Relaxed structures from a DFT study of Si on Hf's site near the interface of amorphous HfO2 on amorphous InGaZn4O7

They can include metastable forms and reference structures, such as a clean host or a free molecule. Learned potentials proposed many of the starting structures, and made any amorphous part.

A periodic cell (Ga11Hf39In11O157SiZn44), relaxed in r2SCAN:
263
Lattice="11 0 0 0 11 0 0 0 26.5684" pbc="T T T"
O 4.436 8.643 0.173
O 3.003 6.543 0.633
O 0.03 7.168 0.665
In 1.386 2.582 0.859
O 6.837 8.982 0.878
O 9.739 9.526 0.91
Zn 7.361 7.115 1.143
Zn 0.194 10.805 1.053
O 6.18 5.569 1.303
Zn 5.908 1.82 1.412
Zn 2.859 8.4 1.406
O 5.176 0.001 1.515
O 1.371 4.548 1.513
O 1.869 9.987 1.558
In 8.007 10.543 1.59
Zn 4.417 6.023 1.939
O 10.831 1.594 2.031
Zn 3.332 0.104 2.163
Zn 10.205 7.956 2.249
O 7.777 1.464 2.334
Zn 5.566 9.161 2.442
O 2.596 1.89 2.471
O 5.364 3.276 2.538
O 8.884 4.14 2.687
Zn 6.904 4.381 2.695
Ga 9.281 2.376 2.798
O 8.44 7.276 2.805
O 4.281 7.829 2.849
Zn 1.484 5.21 3.271
O 3.47 5.459 3.633
O 7.059 9.963 3.566
Zn 0.984 1.857 3.72
In 3.721 3.234 3.726
O 0.109 6.5 3.72
O 10.285 9.171 3.948
O 3.994 10.601 4.009
In 9.033 5.718 4.14
Zn 5.796 0.242 4.361
O 9.954 1.883 4.526
O 1.718 3.538 4.469
Ga 3.699 7.12 4.53
Zn 8.208 8.697 4.462
O 7.067 4.901 4.62
O 2.216 8.347 4.6
Zn 10.155 10.945 4.725
Ga 0.429 7.949 4.813
O 5.028 2.076 5.011
O 1.273 0.308 5.09
Ga 2.746 10.046 5.166
Zn 6.352 3.38 5.473
O 8.262 7.209 5.688
O 5.051 7.399 5.73
Zn 1.009 4.678 5.948
O 10.011 4.953 5.887
Zn 9.544 3.061 6.118
Zn 6.521 6.154 6.11
O 8.892 10.408 6.1
O 2.293 6.059 6.373
O 6.01 10.86 6.368
Ga 1.182 1.355 6.643
O 0.072 7.944 6.605
Zn 4.663 1.309 6.743
O 7.752 2.431 6.733
Zn 5.362 9.008 6.757
Ga 7.682 0.515 6.929
O 0.428 2.98 6.945
O 5.345 4.515 6.882
O 3.323 9.543 6.879
In 9.456 6.573 7.34
O 2.85 1.162 7.409
Zn 10.169 9.569 7.368
Zn 3.693 5.286 7.47
Zn 1.944 7.6 7.61
O 0.13 0.27 7.71
O 7.621 5.532 7.984
In 6.58 3.656 8.414
O 6.349 8.352 8.355
O 5.237 2.016 8.485
Ga 2.665 10.456 8.454
O 7.718 0.271 8.739
Zn 0.642 3.886 8.727
O 10.685 5.572 8.747
O 9.401 8.39 8.762
O 2.601 4.133 8.899
O 3.51 6.887 8.866
O 1.493 9.062 8.857
Zn 3.321 2.348 9.196
Ga 0.239 0.919 9.439
Zn 4.632 8.358 9.451
Zn 5.752 0.54 9.595
In 6.73 6.461 9.62
O 4.203 10.254 9.584
O 2.04 0.76 9.832
O 10.665 2.588 9.808
In 7.712 9.342 9.802
O 5.354 4.882 10.032
In 10.96 8.934 10.311
Zn 8.273 1.351 10.413
O 7.373 3.113 10.399
In 3.298 5.491 10.447
O 10.111 10.865 10.384
Ga 10.28 5.913 10.482
O 8.428 6.121 10.892
O 6.043 7.995 10.866
O 4.072 2.092 11.03
O 0.536 7.105 11.09
O 6.898 10.981 11.072
Zn 5.576 3.338 11.351
O 8.937 8.858 11.509
In 3.327 10.969 11.505
Zn 8.41 4.263 11.629
O 10.414 4.541 11.731
Zn 10.758 2.617 11.764
O 1.591 9.769 11.923
O 2.274 4.577 12.067
O 3.717 6.858 12.111
Zn 2.072 7.928 12.184
Zn 9.423 10.617 12.242
O 9.078 1.582 12.282
Zn 2.722 2.658 12.381
Zn 8.307 7.381 12.57
Ga 5.164 7.936 12.581
O 4.7 9.729 12.593
Zn 6.383 10.766 12.912
O 1.002 1.804 12.96
Zn 0.557 5.417 13.09
O 5.132 4.002 13.151
O 3.669 0.93 13.427
O 6.547 7.013 13.423
O 8.185 4.094 13.551
Zn 3.48 5.129 13.579
O 6.538 1.608 13.748
Zn 1.072 10.823 13.68
Ga 8.269 2.269 13.848
O 1.399 7.083 13.787
O 9.556 6.64 13.902
O 10.224 9.951 13.869
Zn 6.493 5.068 13.952
O 7.167 9.599 14.245
Zn 10.767 8.104 14.291
O 2.917 3.196 14.41
Hf 4.786 2.205 14.613
Zn 4.077 10.242 14.59
O 10.931 4.247 14.667
O 4.508 8.168 14.709
O 2.202 9.679 14.88
Hf 1.1 2.624 14.972
O 9.334 1.512 15.153
Hf 8.734 10.332 15.324
Hf 9.3 5.253 15.39
O 3.109 5.731 15.414
Hf 2.574 7.692 15.453
Hf 6.454 7.807 15.538
O 1 0.777 15.574
O 7.274 5.864 15.597
O 4.749 0.681 15.976
O 5.078 3.724 15.978
O 0.613 7.963 16.145
O 8.432 8.355 16.06
O 8.216 3.732 16.212
O 7.534 0.446 16.507
O 10.217 10.035 16.655
O 1.825 3.175 16.812
Hf 1.295 10.23 16.881
Hf 3.367 4.482 16.987
O 5.438 6.607 17.017
O 5.857 9.133 16.981
Hf 8.726 2.029 17.202
O 9.843 6.048 17.186
O 2.903 8.757 17.198
Hf 6.583 4.667 17.334
Hf 9.972 8.07 17.37
Hf 5.84 0.082 17.636
O 10.237 3.471 18.029
O 1.835 0.66 18.137
O 7.162 2.753 18.229
O 3.095 6.184 18.172
Hf 4.496 7.952 18.236
O 10.122 1.017 18.344
O 4.838 4.197 18.422
Hf 0.855 2.319 18.595
O 7.655 5.625 18.708
O 0.335 9.12 18.675
O 8.708 8.669 18.894
O 7.453 0.231 18.998
O 4.728 9.913 18.955
O 5.044 1.496 19.201
O 2.255 4.041 19.151
Hf 9.477 4.948 19.258
Hf 9.342 10.585 19.605
Si 2.393 5.831 19.653
O 0.897 6.502 19.716
O 5.762 7.462 19.813
Hf 4.122 3.227 20.032
O 3.067 7.603 20.195
Hf 7.112 1.929 20.262
O 8.504 3.5 20.306
Hf 7.711 7.742 20.377
Hf 1.14 8.581 20.391
O 0.535 1.986 20.568
O 2.392 10.2 20.581
Hf 4.313 10.961 20.552
O 9.135 6.463 20.755
O 8.892 1.055 20.876
O 10.645 4.468 20.929
O 3.398 5.228 20.921
O 10.88 10.273 21.029
O 3.218 1.659 21.075
O 5.795 3.401 21.076
O 8.342 9.493 21.327
O 6.111 0.512 21.443
Hf 4.685 7.414 21.609
Hf 9.848 2.685 21.692
Hf 1.517 0.64 21.794
O 4.71 9.462 21.905
O 10.9 7.981 22.128
O 6.692 7.926 22.223
Hf 10.289 5.802 22.376
O 5.424 5.77 22.53
O 1.335 5.994 22.52
O 7.821 2.553 22.669
Hf 6.551 10.056 22.772
Hf 6.513 4.116 22.94
Hf 9.905 9.875 22.884
O 10.828 1.132 22.968
O 1.587 9.746 23.011
O 1.828 3.424 23.079
Hf 3.03 4.905 23.056
O 8.134 5.574 23.189
O 3.46 7.343 23.27
O 10.251 3.919 23.35
O 4.636 3.498 23.629
Hf 1.419 7.738 23.592
O 8.283 10.914 23.561
O 2.347 1.041 23.732
O 8.804 8.348 23.916
O 5.749 0.546 24.218
Hf 7.184 7.093 24.162
Hf 0.621 2.513 24.467
O 5.957 8.845 24.524
Hf 7.757 1.531 24.674
O 10.972 6.712 24.693
Hf 4.044 1.952 24.838
O 10.84 9.595 24.759
O 2.575 5.697 24.9
O 7.272 3.672 24.955
Hf 1.862 10.483 24.988
O 9.558 2.056 25.136
Zn 9.21 4.069 25.066
O 5.625 6.118 25.202
O 2.224 8.482 25.325
Hf 3.975 7.252 25.413
O 3.678 0.057 25.738
O 2.442 2.872 25.663
Hf 9.858 8.107 25.761
O 0.075 4.056 25.858
O 0.826 0.882 26.049
O 8.244 6.899 25.955
Hf 5.563 10.219 26.061
Zn 5.949 4.429 26.243
O 7.294 0.411 26.328
O 5.224 2.598 26.307
Hf 1.157 5.704 26.426

A periodic cell (Ga11Hf39In11O157SiZn44), relaxed in r2SCAN:
263
Lattice="11 0 0 0 11 0 0 0 26.5684" pbc="T T T"
O 4.461 8.654 0.157
O 3.034 6.554 0.61
O 0.074 7.192 0.686
In 1.39 2.604 0.86
O 6.855 8.999 0.878
O 9.753 9.54 0.938
Zn 0.197 10.831 1.053
Zn 7.374 7.133 1.155
O 6.19 5.586 1.287
Zn 5.917 1.841 1.416
Zn 2.872 8.415 1.371
O 5.19 0.018 1.518
O 1.389 4.571 1.508
O 1.887 10.007 1.509
In 8.017 10.562 1.597
Zn 4.422 6.025 1.927
O 10.831 1.614 2.034
Zn 3.339 0.118 2.151
O 7.774 1.48 2.347
Zn 10.221 7.962 2.266
Zn 5.577 9.177 2.434
O 2.598 1.901 2.471
O 5.359 3.301 2.535
O 8.885 4.154 2.688
Zn 6.905 4.398 2.688
Ga 9.281 2.39 2.804
O 8.45 7.288 2.814
O 4.292 7.843 2.825
Zn 1.486 5.222 3.27
O 3.472 5.478 3.63
O 7.065 9.972 3.568
Zn 0.986 1.866 3.72
In 3.719 3.248 3.725
O 0.108 6.501 3.733
O 10.296 9.173 3.963
O 3.992 10.601 3.997
In 9.029 5.726 4.147
Zn 5.793 0.247 4.357
O 9.953 1.886 4.528
O 1.716 3.549 4.466
Ga 3.719 7.147 4.5
Zn 8.211 8.707 4.471
O 7.059 4.908 4.617
O 2.222 8.349 4.602
Zn 10.156 10.95 4.726
Ga 0.437 7.947 4.827
O 5.021 2.079 5.007
O 1.275 0.315 5.087
Ga 2.747 10.053 5.162
Zn 6.346 3.384 5.466
O 8.255 7.214 5.694
O 5.049 7.408 5.724
Zn 0.99 4.671 5.95
O 9.995 4.95 5.892
Zn 9.532 3.058 6.121
Zn 6.513 6.157 6.111
O 8.886 10.412 6.098
O 2.257 6.044 6.408
O 6.005 10.862 6.363
Ga 1.176 1.352 6.644
O 0.061 7.941 6.614
Zn 4.654 1.309 6.738
O 7.741 2.432 6.731
Zn 5.354 9.012 6.762
Ga 7.673 0.516 6.927
O 0.414 2.972 6.945
O 5.337 4.515 6.877
O 3.329 9.564 6.874
In 9.444 6.569 7.345
O 2.843 1.17 7.413
Zn 10.155 9.566 7.366
Zn 3.681 5.276 7.463
Zn 1.913 7.569 7.639
O 0.133 0.257 7.71
O 7.609 5.531 7.986
In 6.572 3.652 8.409
O 6.339 8.349 8.359
Ga 2.656 10.45 8.449
O 5.233 2.012 8.481
O 7.713 0.266 8.736
Zn 0.632 3.881 8.726
O 10.672 5.565 8.751
O 9.392 8.386 8.763
O 2.591 4.121 8.899
O 3.505 6.878 8.871
O 1.493 9.05 8.862
Zn 3.313 2.338 9.194
Ga 0.23 0.91 9.439
Zn 4.621 8.351 9.456
Zn 5.743 0.535 9.592
In 6.717 6.454 9.625
O 4.195 10.247 9.582
O 2.029 0.747 9.832
O 10.656 2.579 9.805
In 7.703 9.335 9.802
O 5.345 4.87 10.029
In 10.951 8.926 10.309
Zn 8.265 1.343 10.409
O 7.368 3.106 10.395
In 3.289 5.477 10.44
O 10.102 10.856 10.383
Ga 10.265 5.905 10.486
O 8.415 6.113 10.896
O 6.029 7.984 10.874
O 4.065 2.075 11.024
O 0.527 7.096 11.083
O 6.889 10.971 11.067
Zn 5.57 3.321 11.339
O 8.923 8.846 11.511
In 3.316 10.953 11.499
Zn 8.394 4.258 11.635
O 10.4 4.533 11.735
Zn 10.746 2.61 11.759
O 1.58 9.755 11.923
O 2.261 4.556 12.058
O 3.706 6.841 12.113
Zn 2.057 7.912 12.179
Zn 9.411 10.605 12.242
O 9.07 1.571 12.279
Zn 2.716 2.644 12.379
Zn 8.282 7.376 12.58
Ga 5.152 7.922 12.593
O 4.688 9.718 12.594
Zn 6.382 10.737 12.906
O 0.992 1.797 12.955
O 5.121 3.978 13.136
Zn 0.545 5.398 13.095
O 3.643 0.921 13.418
O 6.528 6.989 13.434
Zn 3.485 5.125 13.537
O 8.166 4.08 13.555
O 6.53 1.582 13.736
Zn 1.058 10.807 13.675
Ga 8.258 2.252 13.845
O 1.378 7.068 13.778
O 9.528 6.624 13.912
O 10.211 9.933 13.868
Zn 6.473 5.048 13.962
O 7.156 9.572 14.243
Zn 10.748 8.083 14.29
O 2.908 3.187 14.432
Hf 4.779 2.176 14.595
Zn 4.069 10.227 14.588
O 10.912 4.233 14.671
O 4.498 8.161 14.704
O 2.192 9.662 14.873
Hf 1.081 2.605 14.965
O 9.316 1.491 15.151
Hf 8.718 10.301 15.326
Hf 9.277 5.236 15.396
O 3.117 5.726 15.365
Hf 2.562 7.678 15.443
O 0.982 0.759 15.567
O 7.247 5.85 15.618
Hf 6.419 7.785 15.569
O 5.088 3.709 15.938
O 4.741 0.662 15.967
O 0.6 7.933 16.138
O 8.41 8.336 16.078
O 8.188 3.712 16.203
O 7.522 0.415 16.507
O 10.213 10.006 16.649
O 1.805 3.162 16.804
Hf 3.364 4.453 16.899
Hf 1.285 10.199 16.868
O 5.373 6.576 17.034
O 5.839 9.11 17.002
Hf 8.7 2.009 17.193
O 9.827 6.029 17.198
O 2.889 8.724 17.188
Hf 6.549 4.645 17.33
Hf 9.963 8.055 17.378
Hf 5.828 0.056 17.639
O 10.208 3.438 18.007
O 1.829 0.623 18.12
O 7.138 2.734 18.223
O 3.005 6.093 18.173
O 10.095 0.981 18.333
Hf 4.436 7.932 18.291
O 4.777 4.152 18.383
Hf 0.816 2.259 18.573
O 7.623 5.587 18.699
O 0.365 9.082 18.664
O 8.719 8.664 18.913
O 7.439 0.215 19.006
O 4.707 9.914 18.957
O 5.036 1.481 19.205
O 2.151 3.921 19.173
Hf 9.437 4.918 19.234
Si 2.27 5.58 19.579
Hf 9.334 10.574 19.626
O 0.938 6.486 19.762
O 5.801 7.471 19.81
Hf 4.128 3.195 20.029
O 3.172 7.815 20.161
Hf 7.104 1.915 20.262
O 8.491 3.486 20.302
Hf 7.722 7.746 20.406
Hf 1.199 8.582 20.376
O 0.514 1.965 20.553
O 2.377 10.257 20.596
Hf 4.311 10.956 20.565
O 9.153 6.45 20.716
O 3.321 5.211 20.845
O 8.883 1.052 20.884
O 10.65 4.449 20.895
O 10.88 10.269 21.026
O 3.23 1.668 21.099
O 5.79 3.395 21.059
O 8.337 9.493 21.353
O 6.114 0.52 21.452
Hf 4.677 7.46 21.579
Hf 9.837 2.684 21.693
Hf 1.516 0.667 21.805
O 4.721 9.495 21.944
O 10.92 7.981 22.123
O 6.682 7.909 22.247
Hf 10.327 5.8 22.326
O 5.28 5.711 22.445
O 1.348 5.999 22.523
O 7.81 2.573 22.668
Hf 6.571 10.069 22.781
Hf 6.503 4.149 22.93
Hf 9.943 9.888 22.901
O 10.828 1.161 22.97
Hf 3.079 4.937 23.023
O 1.544 9.775 23.029
O 1.859 3.443 23.073
O 8.083 5.607 23.148
O 3.461 7.378 23.249
O 10.249 3.953 23.333
O 4.653 3.502 23.641
Hf 1.43 7.748 23.591
O 8.309 10.93 23.566
O 2.35 1.057 23.749
O 8.85 8.362 23.93
O 5.771 0.555 24.226
Hf 7.236 7.131 24.194
Hf 0.65 2.546 24.457
O 5.994 8.864 24.536
Hf 7.77 1.553 24.67
O 0.01 6.739 24.723
Hf 4.051 1.97 24.846
O 10.846 9.634 24.802
O 7.292 3.701 24.947
O 2.61 5.716 24.878
Hf 1.869 10.503 25.01
O 9.573 2.082 25.127
Zn 9.229 4.082 25.069
O 5.652 6.126 25.151
O 2.248 8.5 25.317
Hf 4.004 7.272 25.386
O 3.696 0.075 25.744
O 2.459 2.9 25.67
O 0.096 4.083 25.845
Hf 9.896 8.129 25.792
O 8.283 6.913 25.979
O 0.838 0.916 26.058
Hf 5.583 10.244 26.062
Zn 5.969 4.446 26.229
O 7.315 0.434 26.333
O 5.245 2.613 26.308
Hf 1.189 5.726 26.412

A periodic cell (Ga11Hf39In11O157SiZn44), relaxed in r2SCAN:
263
Lattice="11 0 0 0 11 0 0 0 26.5684" pbc="T T T"
O 4.505 8.69 0.147
O 3.076 6.577 0.59
O 0.132 7.249 0.736
In 1.414 2.658 0.875
O 6.892 9.023 0.875
O 9.771 9.582 0.999
Zn 0.179 10.902 1.059
Zn 7.401 7.157 1.177
O 6.204 5.62 1.283
Zn 2.892 8.452 1.33
O 1.935 10.083 1.293
Zn 5.931 1.882 1.429
O 5.228 0.048 1.523
O 1.388 4.62 1.507
In 8.02 10.598 1.625
Zn 4.43 6.034 1.927
O 10.835 1.664 2.047
Zn 3.357 0.152 2.103
Zn 10.231 7.979 2.307
O 7.768 1.514 2.376
Zn 5.591 9.189 2.415
O 2.605 1.921 2.475
O 5.341 3.347 2.53
O 8.88 4.183 2.701
Zn 6.9 4.424 2.695
Ga 9.28 2.422 2.826
O 8.455 7.313 2.839
O 4.283 7.875 2.798
Zn 1.482 5.249 3.278
O 3.469 5.507 3.629
O 7.061 9.984 3.575
Zn 0.987 1.887 3.729
In 3.716 3.272 3.738
O 0.101 6.509 3.763
O 10.312 9.187 3.99
O 3.969 10.615 3.959
In 9.015 5.743 4.168
Zn 5.772 0.256 4.345
O 9.946 1.898 4.542
O 1.71 3.572 4.463
Ga 3.727 7.183 4.475
Zn 8.207 8.733 4.504
O 7.042 4.917 4.627
O 2.221 8.365 4.597
Zn 10.154 10.964 4.744
Ga 0.442 7.95 4.856
O 5.008 2.089 5.006
O 1.274 0.335 5.082
Ga 2.746 10.074 5.153
Zn 6.335 3.39 5.479
O 8.237 7.224 5.71
O 5.047 7.427 5.704
O 9.97 4.95 5.905
Zn 0.962 4.671 5.955
Zn 9.512 3.059 6.139
Zn 6.493 6.163 6.122
O 8.873 10.409 6.1
O 5.993 10.87 6.348
O 2.221 6.029 6.441
Ga 1.167 1.357 6.65
O 0.046 7.937 6.632
Zn 4.636 1.304 6.737
O 7.723 2.429 6.739
Zn 5.345 9.023 6.759
Ga 7.656 0.515 6.928
O 0.397 2.973 6.946
O 5.319 4.518 6.89
O 3.342 9.61 6.859
O 2.828 1.187 7.424
In 9.425 6.569 7.356
Zn 10.138 9.562 7.379
Zn 3.655 5.26 7.481
O 0.133 0.243 7.705
Zn 1.854 7.51 7.694
O 7.598 5.514 7.989
O 6.323 8.338 8.343
In 6.548 3.64 8.423
Ga 2.642 10.441 8.446
O 5.216 1.999 8.482
O 7.694 0.252 8.736
Zn 0.625 3.878 8.731
O 10.691 5.583 8.745
O 9.379 8.377 8.768
O 2.579 4.108 8.925
O 3.488 6.854 8.883
O 1.485 9.033 8.865
Zn 3.3 2.324 9.204
Ga 0.221 0.899 9.436
Zn 4.601 8.334 9.44
Zn 5.718 0.524 9.598
In 6.702 6.438 9.62
O 4.178 10.229 9.582
O 2.017 0.725 9.836
O 10.627 2.566 9.774
In 7.682 9.322 9.799
O 5.338 4.854 10.054
In 10.948 8.918 10.327
Zn 8.234 1.323 10.412
O 7.34 3.086 10.399
O 10.095 10.846 10.381
In 3.284 5.462 10.471
Ga 10.254 5.902 10.477
O 8.405 6.106 10.884
O 6.018 7.972 10.85
O 4.055 2.052 11.037
O 0.501 7.087 11.114
O 6.859 10.955 11.069
Zn 5.548 3.306 11.375
O 8.907 8.846 11.5
In 3.305 10.917 11.506
Zn 8.382 4.244 11.61
Zn 10.702 2.586 11.731
O 10.384 4.511 11.701
O 1.57 9.713 11.921
O 2.244 4.545 12.075
O 3.689 6.83 12.105
Zn 2.046 7.876 12.222
Zn 9.404 10.599 12.241
O 9.03 1.553 12.278
Zn 2.669 2.61 12.34
Zn 8.297 7.371 12.567
Ga 5.141 7.888 12.559
O 4.68 9.673 12.596
O 0.96 1.722 12.867
Zn 6.348 10.733 12.913
Zn 0.531 5.368 13.072
O 5.088 3.956 13.185
O 3.629 0.837 13.432
O 6.532 6.987 13.403
O 8.138 4.067 13.522
Zn 3.401 5.014 13.658
Zn 1.063 10.736 13.656
O 6.497 1.571 13.757
O 1.386 7.005 13.821
Ga 8.225 2.246 13.851
Zn 6.459 5.05 13.912
O 9.522 6.62 13.908
O 10.196 9.884 13.852
O 7.136 9.554 14.242
O 2.839 3.096 14.348
Zn 10.769 8.05 14.327
Hf 4.719 2.142 14.613
O 10.84 4.184 14.586
Zn 4.044 10.166 14.593
O 4.478 8.09 14.724
Hf 0.991 2.536 14.887
O 2.185 9.562 14.88
O 9.334 1.476 15.126
Hf 8.71 10.29 15.305
Hf 9.261 5.209 15.366
O 0.984 0.681 15.503
O 3.048 5.609 15.496
Hf 2.576 7.568 15.5
Hf 6.432 7.772 15.518
O 7.225 5.824 15.573
O 4.717 0.617 15.976
O 4.962 3.596 16.05
O 8.397 8.314 16.069
O 8.17 3.68 16.164
O 0.61 7.903 16.198
O 7.516 0.415 16.488
O 10.204 9.955 16.597
O 1.621 3.157 16.678
Hf 1.272 10.129 16.811
O 5.419 6.613 17.018
O 5.852 9.128 16.98
Hf 3.277 4.325 17.105
Hf 8.707 1.996 17.189
O 9.83 6.009 17.171
O 2.908 8.663 17.231
Hf 6.531 4.637 17.314
Hf 9.926 8.044 17.385
Hf 5.834 0.091 17.641
O 10.19 3.386 18.024
O 1.842 0.519 18.066
O 7.171 2.751 18.235
O 2.958 6.069 18.242
Hf 4.57 7.994 18.22
O 10.089 0.917 18.282
Hf 0.877 2.181 18.493
O 4.871 4.263 18.474
O 7.628 5.584 18.651
O 0.255 9.157 18.704
O 2.484 3.376 18.899
O 8.66 8.687 18.894
O 7.455 0.242 18.998
O 4.747 9.925 18.98
O 5.067 1.494 19.215
Hf 9.436 4.899 19.175
Hf 9.324 10.593 19.612
Si 2.442 6.193 19.782
O 5.812 7.514 19.846
O 0.904 6.69 19.85
Hf 4.13 3.21 20.032
O 3.151 7.666 20.24
Hf 7.132 1.968 20.27
O 8.51 3.543 20.345
Hf 7.754 7.773 20.425
Hf 1.091 8.748 20.433
O 0.574 1.956 20.528
O 2.429 10.255 20.644
Hf 4.372 10.996 20.594
O 9.185 6.466 20.655
O 10.742 4.467 20.789
O 3.134 5.083 20.791
O 8.917 1.102 20.862
O 5.856 3.413 21.092
O 10.879 10.336 21.063
O 3.322 1.657 21.213
O 8.368 9.51 21.375
O 6.18 0.537 21.451
Hf 9.911 2.71 21.645
Hf 4.783 7.529 21.671
Hf 1.573 0.724 21.844
O 4.767 9.552 21.989
Hf 10.419 5.816 22.203
O 10.914 8.036 22.164
O 6.727 7.921 22.29
O 5.188 5.699 22.373
O 1.397 6.064 22.518
O 7.842 2.604 22.7
Hf 6.639 10.12 22.806
Hf 6.535 4.181 22.913
O 10.865 1.224 22.973
Hf 3.1 4.943 23.013
Hf 10 9.947 22.971
O 1.876 3.454 23.064
O 8.057 5.664 23.13
O 1.504 9.835 23.08
O 10.268 4.032 23.261
O 3.498 7.467 23.266
Hf 1.464 7.796 23.612
O 8.363 10.99 23.578
O 4.683 3.544 23.658
O 2.357 1.087 23.815
O 8.895 8.438 23.997
O 5.825 0.589 24.23
Hf 7.319 7.176 24.255
Hf 0.672 2.585 24.474
O 6.055 8.9 24.548
Hf 7.805 1.621 24.679
O 0.076 6.826 24.781
Hf 4.074 2.02 24.86
O 2.64 5.761 24.852
O 10.864 9.729 24.897
O 7.332 3.754 24.954
Zn 9.263 4.165 25.009
O 9.613 2.159 25.116
O 5.696 6.16 25.115
Hf 1.899 10.548 25.108
O 2.288 8.535 25.331
Hf 4.048 7.307 25.378
O 2.497 2.964 25.687
O 3.753 0.129 25.762
O 0.126 4.161 25.802
Hf 9.946 8.188 25.853
O 8.355 6.922 26.022
O 0.85 1.007 26.085
Hf 5.635 10.287 26.061
Zn 6.007 4.484 26.223
O 7.364 0.471 26.343
O 5.291 2.647 26.31
Hf 1.222 5.782 26.405
